Computed values

tetragonal Cs₂PdH₂ (#139) was studied in DFT-r2SCAN, where its elastic stiffness coefficient c44 equals 1.13 GPa and its νH equals 0.345. Within GFN1-xTB (tight binding), trigonal SnGeSi₄ (#156) is found to have an elastic stiffness coefficient c44 of 29.17 GPa, a νH of 0.301 and a Vickers hardness (empirical model) of 5.076 GPa.